First-principles data

Calculations on Si2Cl6 adsorbed on F-terminated Si(100)-(2×1) with one F per dimer atom (molecularly adsorbed at 0.85 per nm²) with r2SCAN+rVV10 yield a smallest interatomic distance between non-bonded adsorbate Si and surface F atoms of 3.03 Å, a maximum change in Si–Si bond length upon adsorption of 0.032 Å and a largest change in Si-Cl bond length on adsorption of 0.012 Å.